First-principles data

r²SCAN gives As-doped Ge (Fd-3m, 8.1×10²⁰ cm⁻³, 1.85 at.% substitutional As) (neutral dopants arranged periodically, fixed undoped r2SCAN cell, without spin-orbit interaction, E_c evaluated at L) (remark: the same calculation in HSE06 missed its lab check; the sampled k-points may miss some valleys) a rise of the absorption edge (undoped host with as many electrons in jellium) of 0.513 eV, an optical effective mass (undoped host with as many electrons in jellium) of 0.176 m_e and a unscreened plasma energy (undoped host with as many electrons in jellium) of 2.52 eV.